Simulation summary

Calculations on a surface Si atom (bonded to H and 2 Si, and to C of the adsorbate; 1.6 Å below the adsorbate-free surface's top heavy atom) beside reacted acetylacetone (enol) (inserted into a surface Si-Si bond) on Si(100)-(2×1), with one NH2 and one H on each dimer, and every NH2 on the same side of the row (coverage 0.85 per nm²) with r2SCAN ΔSCF on r2SCAN+rVV10 geometries (remark: other products may be lower) yield a core-level Si 2p3/2 binding energy (from the vacuum level of the adsorbate-free surface, calibrated to one measured line) of 103.80 eV, a core-level Si 2p3/2 binding-energy shift (relative to the substrate's own line) of 0.55 eV, an initial-state part of the Si 2p3/2 shift (relative to the substrate's own line) of 0.13 eV and a final-state (screening) part of the Si 2p3/2 shift (relative to the substrate's own line) of 0.42 eV.
Calculations on a Si atom (bonded to H and 3 C) of intact adsorbed SiHMe3 on bare Ru(0001) (coverage 0.99 per nm²) with RPBE ΔSCF on r2SCAN+rVV10 geometries (remark: its lab check passed, but had no case like this; at best metastable, as a reacted form is lower) yield a core-level Si 2p3/2 binding energy (from the Fermi level, calibrated to one measured line) of 100.16 eV.
With r2SCAN ΔSCF on r2SCAN+rVV10 geometries, we obtain for a surface Si atom (bonded to 4 O; 1.3 Å below the surface's top heavy atom; one of 10 alike) of α-quartz SiO2(10-10) with 7.6 vicinal silanols per nm² (remark: its lab check passed, but had no case like this) a core-level Si 2p3/2 binding energy (from the vacuum level, calibrated to one measured line) of 108.78 eV, a core-level Si 2p3/2 binding-energy shift (relative to the substrate's own line) of -0.01 eV, an initial-state part of the Si 2p3/2 shift (relative to the substrate's own line) of -0.21 eV and a final-state (screening) part of the Si 2p3/2 shift (relative to the substrate's own line) of 0.20 eV.
With r2SCAN ΔSCF on r2SCAN+rVV10 geometries, we obtain for a Si atom (bonded to N and 3 C; one of 2 alike) of intact adsorbed SiMe3(NHSiMe3) on pristine Rh(111) (adsorbed at a surface density of 1.01 × 10¹⁴ per cm²) (remark: its lab check passed, but had no case like this; at best metastable, as a reacted form is lower) a core-level Si 2p3/2 binding energy (from the Fermi level, calibrated to one measured line) of 100.28 eV.
With HSE06 ΔSCF on r2SCAN+rVV10 geometries, we obtain for a Si atom (in Cl3Si; bonded to 3 Cl, and to O of the surface) of reacted SiCl4 (split into Cl3Si (on Al and O) and Cl (on Al)) on bare α-Al2O3 (0001) substrate (adsorbed at a surface density of 0.73 × 10¹⁴ per cm²) (remark: its lab check passed, but had no case like this; other products may be lower) a core-level Si 2p3/2 binding energy (from the vacuum level of the adsorbate-free surface, calibrated to one measured line) of 108.97 eV.
Calculations on a Si atom (bonded to 4 F, and to 2 O of the surface) of intact adsorbed SiF4 on HfO2 (amorphous, 6.7 surface OH per nm²) (adsorbed at a surface density of 0.84 × 10¹⁴ per cm²) with HSE06 ΔSCF on r2SCAN+rVV10 geometries (remark: its lab check passed, but had no case like this; one small patch, and a learned potential made the glass) yield a core-level Si 2p3/2 binding energy (from the vacuum level of the adsorbate-free surface, calibrated to one measured line) of 108.07 eV.
Calculations on a surface Si atom (bonded to 4 Ni and Si, and to N of the adsorbate; level with the adsorbate-free surface's top heavy atom) beside intact adsorbed N2H4 on bare NiSi(010), in the setting Pnma, whose b is the shortest axis (coverage 0.89 per nm²) with PBEsol ΔSCF on r2SCAN+rVV10 geometries (remark: its lab check passed, but had no case like this; the thin slab distorts; the surface is metastable, as it has a lower form; at best metastable, as a reacted form is lower) yield a core-level Si 2p3/2 binding energy (from the Fermi level, calibrated to one measured line) of 99.96 eV and a core-level Si 2p3/2 binding-energy shift (relative to the substrate's own line) of 0.19 eV.
With HSE06 ΔSCF on r2SCAN+rVV10 geometries, we obtain for a surface Si atom (bonded to 4 N; 0.7 Å below the surface's top heavy atom; one of 12 alike) of adsorbate-free β-Si3N4(10-10) (remark: its lab check passed, but had no case like this) a core-level Si 2p3/2 binding energy (from the vacuum level, calibrated to one measured line) of 106.97 eV and a core-level Si 2p3/2 binding-energy shift (relative to the substrate's own line) of -0.47 eV.
Calculations on a Si atom (bonded to 3 C and Cl) of intact adsorbed SiMe3Cl on pristine TiN (100) facet (adsorbed at a surface density of 0.86 × 10¹⁴ per cm²) with RPBE ΔSCF on r2SCAN+rVV10 geometries (remark: its lab check passed, but had no case like this; at best metastable, as a reacted form is lower; the hole is probably overscreened in this small cell) yield a core-level Si 2p3/2 binding energy (from the Fermi level, calibrated to one measured line) of 102.49 eV.
Calculations on a surface Si atom (bonded to 3 Co and 2 Si, and to O of the adsorbate; level with the adsorbate-free surface's top heavy atom) beside reacted EtCOOH (split into C3H5O (on Co and Si) and OH (on Si)) on adsorbate-free (111) surface of CoSi2 with Si/Co/Si as its top three atomic layers (adsorbed at a surface density of 0.91 × 10¹⁴ per cm²) with PBEsol ΔSCF on r2SCAN+rVV10 geometries (remark: its lab check passed, but had no case like this; other products may be lower) yield a core-level Si 2p3/2 binding energy (from the Fermi level, calibrated to one measured line) of 99.82 eV and a core-level Si 2p3/2 binding-energy shift (relative to the substrate's own line) of 0.24 eV.
With RPBE ΔSCF on r2SCAN+rVV10 geometries, we obtain for a Si atom (bonded to N and 3 C) of gaseous aminotrimethylsilane (SiMe3(NH2)) (single molecule in vacuum) a core-level Si 2p3/2 binding energy (from the vacuum level, calibrated to one measured line) of 105.96 eV and a core-level Si 2p3/2 binding-energy shift (relative to Si bonded to 4 H in gaseous SiH4) of -1.14 eV.
With r2SCAN ΔSCF on r2SCAN+rVV10 geometries, we obtain for a surface Si atom (bonded to 3 O and N; 1.8 Å below the surface's top heavy atom) of amorphous Si2N2O with 1.7 NH2, 3.4 OH and 3.4 NH per nm² (remark: its lab check passed, but had no case like this; one small patch, and a learned potential made the glass; the surface is metastable, as it has a lower form) a core-level Si 2p3/2 binding energy (from the vacuum level, calibrated to one measured line) of 107.29 eV, a core-level Si 2p3/2 binding-energy shift (relative to the substrate's own line) of 0.63 eV, an initial-state part of the Si 2p3/2 shift (relative to the substrate's own line) of 0.18 eV and a final-state (screening) part of the Si 2p3/2 shift (relative to the substrate's own line) of 0.45 eV.